Within Boltzmann equation in PET-MAD, on a structure that the potential relaxed and DFT didn't, Ag2CdSiTeSe3 (Cm) (temperature: 300) is found to have an average phonon broadening relative to mode frequency at 300 K from the BTE with a machine-learning force field of 9.25 %.

Within DFT (r2SCAN), TaV5C4 (C2/m) is found to have an intrinsic resistivity at 300 K of 53.3 μΩ cm.